DFT results

Q: What does HSE06 on r²SCAN+rVV10 geometries give for In2S2Se quintuple layer of α-In2Se3 type (Se-In-S-In-S from the top) (AbCaB phase, octahedral–octahedral, middle anion central, in-plane lattice held at the polar value, zero at the polar form with the fourfold cation beneath) (remark: not checked against measurements)?
A: The relative energy with respect to the polar structure is 207.86 meV per 5-atom cell.

Q: What does r²SCAN give for an α-In2Se3-type monolayer of Ga2SSe2 (S-Ga-Se-Ga-Se from the bottom) (the polar form is the one with its fourfold metal below, in a form with sixfold metals and the middle anion centred (AbCaB), on its own relaxed lattice) (remark: not checked against measurements)?
A: The relative energy with respect to the polar structure is 412.39 meV per 5-atom cell.

Q: What does r²SCAN give for 1L Ga2SeTe2 (α-In2Se3 prototype, bottom→top Te-Ga-Se-Ga-Te) (in a form with both metals fourfold, on its own relaxed lattice) (remark: not checked against measurements; the gap closes away from the polar form, so it's sensitive to the k-mesh; the polar form is unstable)?
A: The relative energy with respect to the polar structure is -159.92 meV per 5-atom cell.

Task: estimate the LDA result for an α-In2Se3-type monolayer of AlGaSSe2 (Se-Al-S-Ga-Se from the bottom) (the polar form is the one with its fourfold metal below, in a form with sixfold metals and the middle anion off-centre, on the polar form's lattice) (remark: not checked against measurements).
Answer: relative energy with respect to the polar structure -3.16 meV per 5-atom cell